Task: estimate the rMS-RPBEl result for CaCuP (P63/mmc).
Answer: formation enthalpy -0.8 eV per atom

Q: What does PET-MAD-S 1.6 (machine-learned potential) give for K2GaF5 (P4/mmm)?
A: The formation enthalpy is -3.1 eV per atom.

Q: What does TPSS give for ScRu2GeP (I4mm)?
A: The formation enthalpy is -0.8 eV per atom.

Q: What does SCAN+rVV10 give for BaLaSi2Ge2 (P-3m1) (remark: doubtful: it includes the strain energy of another functional's geometry)?
A: The formation enthalpy is -0.6 eV per atom.